| Crystal | Symmetry | System | Method | Remark | Result |
|---|---|---|---|---|---|
| Al2AsSb | P3m1 | - | DFT (r2SCAN) | - | ΔH_f -0.40 eV/atom |
| TiMo7 | P4/mmm | V substituting for Mo (site 2 of 4), 1 in 28 | DFT (r2SCAN) | - | substitution energy -0.12 eV |
| Mg6Ag5Sn | C2/m | neutral vacancy on the Mg sublattice (14-fold site), 24-site supercell | MS-B86bl | - | near-Fermi-level density of states (DOS, window half-width ≈ 0.4 eV) 0.305 states/eV per atom |
| Sr2NiCuSb2 | P-6m2 | Al substituting for Ni, 1 in 4 | hybrid DFT (HSE06) | doubtful | near-Fermi-level density of states (DOS, window half-width ≈ 0.4 eV) 0.184 states/eV per atom |
| TaS2 | - | As-on-S substitution in a sheet, 1-in-24 replacement | DFT (PBEsol) | - | workfunction 5.16 eV |
| HfZrTiTe6 | P3m1 | neutral native Zr interstitial, 36-site supercell | rVV10 | - | near-Fermi-level density of states (DOS, window half-width ≈ 0.4 eV) 0.515 states/eV per atom |
| stannite Cu2ZnSiTe4 | I-42m | Fe-on-Cu substitution, 1-in-8 replacement | DFT (PBEsol) | - | total magnetization of the cell 3.002 Bohr magnetons; largest local spin magnetic moment μ_spin 2.568 Bohr magnetons |
| Y8GeP3Te4 | R-3m | I-on-Te substitution (site 1 of 2), 1-in-8 replacement | DFT (r2SCAN) | - | unit-cell parameter a 8.305 Å; lattice parameter c 21.27 Å; average distance from the dopant site to its 6 nearest neighbors 3.217 Å; atomic volume change ΔΩ/Ω_0 0.358 % |